Calculated properties

Q: What does HSE give for a neutral Si interstitial (Si_i) in BaPd6Si4 (No. 187) (supercell size: 33 atoms)?
A: The density of states within about 0.4 eV of the Fermi energy is 0.315 states/eV per atom.